Calculated properties

WTiSiGe<sub>3</sub> (Amm2) by optB86b-vdW -> E<sub>f</sub> -0.20 eV/atom
Sr3GaO (Pm-3m) by HSE06 -> E<sub>f</sub> -1.23 eV/atom
La<sub>7</sub>In (Fm-3m) by r²SCAN -> E<sub>f</sub> -0.15 eV/atom
Mg<sub>2</sub>RhIn<sub>3</sub> (R-3m) by LDA -> E<sub>f</sub> -0.15 eV/atom
perovskite MgGeO3 (Pnma) by r²SCAN -> E<sub>f</sub> -2.25 eV/atom; vs measured: MgGeO3 (phase not stated): formation enthalpy = -1208.3 kJ/mol (298 K)
RbBeSb (P-6m2) by GGA-PBEsol -> E<sub>f</sub> -0.19 eV/atom
In<sub>2</sub>Ga<sub>3</sub>AlSb<sub>6</sub> (P3m1) by PET-MAD-S 1.6 (machine-learned potential) -> E<sub>f</sub> -0.21 eV/atom
ZnAlAsS (R3m) by HSE06 (remark: doubtful: it includes the strain energy of another functional's geometry) -> E<sub>f</sub> -0.79 eV/atom
RhPd3Zn4 (P4/mmm) by HSE06 -> E<sub>f</sub> -0.72 eV/atom
Li4Co (I4/m) by r²SCAN -> E<sub>f</sub> 0.21 eV/atom
MgYAl (P6<sub>3</sub>/mmc) by MACE-MPA-0 (machine-learned potential) -> E<sub>f</sub> -0.30 eV/atom
Rh<sub>2</sub>PtNiAl<sub>4</sub> (R-3m) by LDA -> E<sub>f</sub> -0.91 eV/atom
Zr<sub>6</sub>PdIn (Pm-3) by vdW-DF-cx -> E<sub>f</sub> -0.29 eV/atom
HfTa3C2N2 (P3m1) by MACE-MPA-0 (machine-learned potential) -> E<sub>f</sub> -0.76 eV/atom
GaAl<sub>5</sub>As<sub>5</sub>Sb (P3m1) by mBEEF -> E<sub>f</sub> -0.54 eV/atom
ordered CuAl<sub>0.5</sub>Ga<sub>0.5</sub>I<sub>4</sub> (C2) by r²SCAN -> E<sub>f</sub> -0.71 eV/atom
Sc2InGaN4 (Cm) by PET-OMat-S (machine-learned potential) -> E<sub>f</sub> -0.87 eV/atom
BaCdGa<sub>3</sub> (I-4m2) by vdW-DF2 -> E<sub>f</sub> -0.44 eV/atom
YAgS2 (Pmm2) by SevenNet-l3i5 (machine-learned potential) -> E<sub>f</sub> -1.23 eV/atom
InGa<sub>2</sub>Sb<sub>3</sub> (I-4m2) by LDA (remark: doubtful: it includes the strain energy of another functional's geometry) -> E<sub>f</sub> -0.10 eV/atom
Ba10MgCd (I4/mmm) by HSE06 -> E<sub>f</sub> -0.05 eV/atom
InSn (Pm-3m) by RPA@r²SCAN -> E<sub>f</sub> 0.08 eV/atom
Zr<sub>6</sub>NiInGa (P-6) by HSE06 -> E<sub>f</sub> -0.38 eV/atom
La<sub>2</sub>PdSn<sub>3</sub> (Cm) by r²SCAN+SOC -> E<sub>f</sub> -0.82 eV/atom